Calculated properties

| Crystal | Symmetry | Case | Functional | Remark | Isotropic ¹⁷⁷Hf hyperfine coupling a [MHz] | Axial ¹⁷⁷Hf hyperfine coupling b (A∥ = a + 2b) [MHz] |
|---|---|---|---|---|---|---|
| monoclinic HfO2 | P21/c | Sr on Hf's site next to a vacancy of O, charge -1, spin 1/2, on the O site with 3 Hf at a mean 2.08 Å, about C1 symmetry, nucleus: Hf with 7 O at 2.03 to 2.25 Å, 3.52 Å from the atom with the most spin | PBEsol on HSE06 geometries | hardly checked against measurements for such a metal; the orbital term is left out, and may be large; the isotropic part lacks core polarization | 19.1 | 0.72 |